DFT (r2SCAN) gives TiTa3C4 (Pm-3m) a heat of formation of -0.81 eV per atom.

r²SCAN+rVV10 predicts that Rb2SmTiSe4 (R-3m) has a mean atomic volume of 28.6 Å3/atom.

r²SCAN+U predicts that Ba2Sr2Fe4O11 (Cmmm, No. 65) has a heat of formation of -2.29 eV per atom.

DFT (r2SCAN) predicts that Mn3Fe2WO9 (P63cm, No. 185) has a maximum atomic magnetic moment μ_max of 3.99 μB, a saturation magnetic polarisation Js of 0.36 T and an energy of the lowest non-ferromagnetic order relative to the ferromagnetic state of -149.9 meV per magnetic atom.

DFT (r2SCAN) gives BeAlB2 (P3m1) a heat of formation of 0.05 eV per atom.

r²SCAN+U gives LiCrTcO4 (Imm2, No. 44) a heat of formation of -2.13 eV per atom.

hybrid DFT (HSE06) predicts that KMo2Br5F2 (C2, No. 5) has a calculated Eg of 3.44 eV.

RPBE gives Na2ZnSnS4 (I-4) (compare: mixture) a V_RPBE of 26.82 Å3/atom and an E_form (GGA-RPBE) of -0.819 eV per atom.